## Co3Si (P6_3/mmc, No. 194)
RPBE//rev-vdW-DF2 results
remark: not checked against measurements
harmonic free energy of formation at 200 °C: -0.219 eV/atom
harmonic free energy of formation at 300 °C: -0.218 eV/atom
harmonic free energy of formation at 400 °C: -0.218 eV/atom

## the reaction Mo((CH3)3CN)2(N(CH3)2)2* → Mo((CH3)3CN)2(CH3NCH2)(N(CH3)2)* + H* on Mo(110) precovered with 3.4 N(CH3)2 per nm², 1.75 nm² cell
harmonic transition-state theory on RPBE//rev-vdW-DF2 results
remark: the layer rearranges into a higher form than its reference, and a lower one may exist; may be too fast, as any rise to the separated fragments isn't counted; the reactant is unbound in this method, so this means little
log10 of the forward rate constant in s⁻¹ (200 °C): -51.0
log10 of the forward rate constant in s⁻¹ (300 °C): -41.2
log10 of the forward rate constant in s⁻¹ (400 °C): -34.4